r²SCAN+rVV10 gives H-terminated Si(111) (one H per top Si atom) with 3.5 HF per nm² adsorbed (1.15 nm² cell) (remark: a rebuilt layer, which a real surface needn't reach) an average Bader charge on added H atoms coordinated to 1 Si of -0.67 e and a mean H-Si bond length for added H bonded to 1 Si of 1.485 Å.
r²SCAN+rVV10 gives initially bare InP(110), after adsorbing 2.0 HF per nm² (1.47 nm² cell) (remark: a rebuilt layer, which a real surface needn't reach) a ⟨Q_Bader⟩ for added F bound to 2 In, the highest of which is more than 0.6 Å above it of -0.80 e and an average bond distance r(F–In) for added F located more than 0.6 Å below the topmost of its 2 bonded In of 2.162 Å.
r²SCAN+rVV10 gives the initially bare MgO(100) surface at HF coverage of 17.0 nm⁻² (1.41 nm² cell) (remark: a rebuilt layer, which a real surface needn't reach) an average Bader charge on added F atoms coordinated to 3 Mg of -0.91 e and a mean F-Mg bond length for added F bonded to 3 Mg of 2.003 Å.
r²SCAN+rVV10 predicts that initially bare bixbyite In2O3(111), after replacing 1.7 O per nm² by 2 Br each (1.78 nm² cell) has an average Bader charge on added Br atoms coordinated to 2 In of -0.60 e and a mean Br-In bond length for added Br bonded to 2 In of 2.782 Å.
r²SCAN+rVV10 gives hydroxylated low-cristobalite SiO2(101) with 4.9 non-geminal silanols per nm², after 4.9 HF per nm² have adsorbed (1.63 nm² cell) an average Bader charge on added F atoms coordinated to 1 Si of -0.86 e and a mean F-Si bond length for added F bonded to 1 Si of 1.576 Å.
r²SCAN+rVV10 predicts that initially bare anatase TiO2(101), after adsorbing 3.4 HCl per nm² (1.16 nm² cell) has an average Bader charge on added H atoms coordinated to 1 O of 0.63 e and a mean H-O bond length for added H bonded to 1 O of 0.966 Å.
r²SCAN+rVV10 predicts that initially bare GaN(10-10), after replacing 3.0 N per nm² by 3 Cl each (0.99 nm² cell) (remark: a rebuilt layer, which a real surface needn't reach) has an average Bader charge on added Cl atoms coordinated to 2 Ga of -0.59 e and a mean Cl-Ga bond length for added Cl bonded to 2 Ga of 2.312 Å.
r²SCAN+rVV10 predicts that initially bare CoSi2(111), ending in a Si-Co-Si trilayer, after adsorbing 0.9 F per nm² (1.10 nm² cell) has an average Bader charge on added F atoms coordinated to 1 Si of -0.88 e and a mean F-Si bond length for added F bonded to 1 Si of 1.607 Å.
r²SCAN+rVV10 predicts that initially clean diamond(100)-(2×1) with symmetric dimers after adsorption of 23.7 H atoms per nm² (1.01 nm² cell) (remark: a rebuilt layer, which a real surface needn't reach; r2SCAN+rVV10's magnetism here may be an artefact) has an average Bader charge on added H atoms coordinated to 1 C of -0.03 e and a mean H-C bond length for added H bonded to 1 C of 1.086 Å.
r²SCAN+rVV10 predicts that initially bare Al(110), after adsorbing 1.1 O per nm² (0.90 nm² cell) has an average Bader charge on added O atoms coordinated to 3 Al of -1.84 e and a mean O-Al bond length for added O bonded to 3 Al of 1.848 Å.
r²SCAN+rVV10 gives chlorine-exchanged hydroxylated α-Al2O3(0001) (15.3 bridging OH nm⁻², 5.1 nm⁻² of them replaced by Cl) (1.37 nm² cell) (remark: a rebuilt layer, which a real surface needn't reach) an average Bader charge on added Cl atoms coordinated to 1 Al of -0.83 e and a mean Cl-Al bond length for added Cl bonded to 1 Al of 2.136 Å.
r²SCAN+rVV10 predicts that AlN(10-10), with one OH on each top Al and one H on each top N, after adsorbing 4.3 HCl per nm² (0.93 nm² cell) (remark: a rebuilt layer, which a real surface needn't reach; the starting surface has a lower form) has an average Bader charge on added H atoms coordinated to 1 N of 0.39 e and a mean H-N bond length for added H bonded to 1 N of 1.023 Å.
r²SCAN+rVV10 predicts that initially bare monoclinic ZrO2(-111), after adsorbing 1.5 HBr per nm² (1.33 nm² cell) has an average Bader charge on added H atoms coordinated to 1 O of 0.60 e and a mean H-O bond length for added H bonded to 1 O of 0.966 Å.
r²SCAN+rVV10 predicts that O-covered Rh(100) at a coverage of 0.9 O atoms/nm², starting from the clean surface (1.15 nm² cell) (remark: its electronic state is in doubt) has an average Bader charge on added O atoms coordinated to 4 Rh of -0.86 e and a mean O-Rh bond length for added O bonded to 4 Rh of 2.124 Å.
r²SCAN+rVV10 gives initially bare β-Si3N4(10-10), after adsorbing 1.5 HCl per nm² (1.32 nm² cell) (remark: a rebuilt layer, which a real surface needn't reach) an average Bader charge on added H atoms coordinated to 1 N of 0.45 e and a mean H-N bond length for added H bonded to 1 N of 1.016 Å.
r²SCAN+rVV10 gives Ru(0001), with a quarter layer of O in hcp hollows (2×2), after adsorbing 15.9 F per nm² (1.01 nm² cell) (remark: a rebuilt layer, which a real surface needn't reach) an average Bader charge on added F atoms coordinated to 2 Ru of -0.58 e and a mean F-Ru bond length for added F bonded to 2 Ru of 2.042 Å.
r²SCAN+rVV10 predicts that a rearranged OH-bearing amorphous InGaZnO4 surface at an adsorbed HF coverage of 6.9 nm⁻² (1.16 nm² cell) (remark: a rebuilt layer, which a real surface needn't reach; one patch of a glass that a learned potential made) has an average Bader charge on added H atoms coordinated to 1 O of 0.64 e and a mean H-O bond length for added H bonded to 1 O of 0.983 Å.
r²SCAN+rVV10 gives the (010) surface of α-MoO3 with 10.8 HF per nm² adsorbed on the clean surface (1.29 nm² cell) (remark: a rebuilt layer, which a real surface needn't reach; the slab may be too thin) an average Bader charge on added F atoms coordinated to 1 Mo of -0.59 e and a mean F-Mo bond length for added F bonded to 1 Mo of 1.855 Å.
r²SCAN+rVV10 gives initially bare NiSi(010), in the setting Pnma, whose b is the shortest axis, after adsorbing 3.5 I per nm² (1.13 nm² cell) (remark: a rebuilt layer, which a real surface needn't reach; the starting surface has a lower form) a mean Bader charge (added I bonded to 1 Ni and 1 Si) of -0.39 e, a mean I-Ni bond length (added I bonded to 1 Ni and 1 Si) of 2.781 Å and a mean I-Si bond length (added I bonded to 1 Ni and 1 Si) of 2.648 Å.
r²SCAN+rVV10 gives hydroxylated rutile SnO2(110), with 4.7 terminal OH and 4.7 bridging OH per nm², after adsorbing 0.8 HCl per nm² (1.29 nm² cell) (remark: sensitive to the slab's thickness) an average Bader charge on added Cl atoms coordinated to 1 Sn of -0.65 e and a mean Cl-Sn bond length for added Cl bonded to 1 Sn of 2.465 Å.
r²SCAN+rVV10 gives 3.7 HCl per nm² adsorbed on hydroxylated wurtzite ZnO(0001) with 5.6 bridging OH per nm² (1.08 nm² cell) (remark: a rebuilt layer, which a real surface needn't reach; the polar slab has an unscreened field) an average Bader charge on added H atoms coordinated to 1 O of 0.64 e and a mean H-O bond length for added H bonded to 1 O of 0.997 Å.
r²SCAN+rVV10 predicts that Si0.5Ge0.5(100), with OH on each dimer's Si and H on its Ge, on alternate sides of the row, after replacing 1.6 OH per nm² by Cl (1.23 nm² cell) (remark: one random arrangement of the alloy) has an average Bader charge on added Cl atoms coordinated to 1 Si of -0.79 e and a mean Cl-Si bond length for added Cl bonded to 1 Si of 2.085 Å.
r²SCAN+rVV10 gives S-substituted amorphous HfO2 (5.0 O/nm² replaced, initially bare surface) (1.20 nm² cell) (remark: a rebuilt layer, which a real surface needn't reach; one patch of a glass that a learned potential made) an average Bader charge on added S atoms coordinated to 3 Hf of -1.17 e and a mean S-Hf bond length for added S bonded to 3 Hf of 2.589 Å.
r²SCAN+rVV10 predicts that H-covered Mo(110) at a coverage of 7.2 H atoms/nm², starting from the clean surface (0.84 nm² cell) has an average Bader charge on added H atoms coordinated to 3 Mo of -0.49 e and a mean H-Mo bond length for added H bonded to 3 Mo of 1.992 Å.